Simulation summary

Formula & Space group & System & Theory & Result \\
\hline
C$_3$H$_3$BrO$_2$ & Cmc2$_1$, no. 36 & at p = 2 GPa & HSE06+BSE & binding energy of the first direct exciton 1.812 eV; lowest bright exciton energy 3.228 eV; E$_{onset}$ (α = 10 μm⁻¹) 3.092 eV \\
C$_8$H$_{18}$N$_2$O$_4$ & C2/m, no. 12 & at p = 1 GPa & G0W0+BSE & binding energy of the first direct exciton 3.310 eV; n at 589 nm including e–h interaction 1.630 \\
YbYO4 & Cm & - & HSE06+BSE & binding energy of the first direct exciton 2.295 eV; n at 589 nm including e–h interaction 2.014 \\
CrFCl$_2$ & Immm, no. 71 & - & HSE06+BSE & binding energy of the first direct exciton 2.789 eV \\